DFT results

Q: What does r2SCAN on HSE06 geometries give for Ti_Mg-N_O in rocksalt magnesia (charge +2, spin 1/2, about C2v symmetry, nucleus: Mg with 5 O at 2.03 to 2.17 Å and 1 N at 2.18 Å, 2.18 Å from the atom with the most spin, mean of 4 alike) (remark: the isotropic part lacks core polarization)?
A: The isotropic ²⁵Mg hyperfine coupling a is 0.93 MHz and the axial ²⁵Mg hyperfine coupling b (A∥ = a + 2b) is -0.81 MHz.